First-principles data

DFT-PBE predicts that tetragonal Sn2BaCaO6 (No. 123) (remark: doubtful) has a hole effective mass (harmonic mean over directions) of 1.077 mₑ.

DFT-PBEsol gives SnSi2C3 (I-4m2) a hole effective mass (harmonic mean over directions) of 0.432 mₑ, a G_VRH of 138.3 GPa, an isotropic Young's modulus in the Voigt–Reuss–Hill (VRH) scheme of 333.6 GPa, an elastic stiffness coefficient c11 of 411.0 GPa and an elastic stiffness coefficient c12 of 34.28 GPa.

DFT (LDA) predicts that Cd2MgSSe2 (I-4m2) has a hole effective mass (harmonic mean over directions) of 0.271 mₑ.

rev-vdW-DF2 gives orthorhombic SnGeSe2 (No. 26) ((001) plane strained biaxially by +1.5%, remaining dimensions unchanged) a hole effective mass (harmonic mean over directions) of 0.415 mₑ, a total energy per atom referenced to zero strain of 2.831 meV per atom and an average of the two in-plane principal stresses (tension taken as positive) of 1.229 GPa.

RPBE predicts that GeSi2N4 (Pm) (-1% biaxial strain in the (100) plane) has a hole effective mass (harmonic mean over directions) of 1.230 mₑ.

mBJ gives MgCdHgSe3 (P3m1) (+1.6% biaxial strain in the (11-20) plane, other dimensions held) a hole effective mass (harmonic mean over directions) of 0.361 mₑ.

DFT-PBEsol predicts that BaCaW2O8 (I-4) (remark: doubtful) has a hole effective mass (harmonic mean over directions) of 2.375 mₑ.

DFT-PBEsol gives orthorhombic TiHfPb2O6 (No. 25) ([010] axis strained uniaxially by +1%) (remark: doubtful) a hole effective mass (harmonic mean over directions) of 0.521 mₑ.

DFT-PBE predicts that rhombohedral ZrSi5C6 (No. 146) has a hole effective mass (harmonic mean over directions) of 1.107 mₑ.

LDA+U gives monoclinic TiGe2O6 (No. 5) (remark: doubtful) a hole effective mass (harmonic mean over directions) of 4.001 mₑ.

DFT-PBEsol gives monoclinic BiNa6SbO8 (No. 3) (-3% (100) biaxial strain) (remark: doubtful) a hole effective mass (harmonic mean over directions) of 4.342 mₑ.

rVV10 gives trigonal Sc2Ge2Te5 (No. 164) a hole effective mass (harmonic mean over directions) of 0.806 mₑ, a G_VRH of 20.80 GPa, an isotropic Young's modulus in the Voigt–Reuss–Hill (VRH) scheme of 52.31 GPa, an elastic stiffness coefficient c11 of 74.89 GPa and an elastic stiffness coefficient c12 of 20.21 GPa.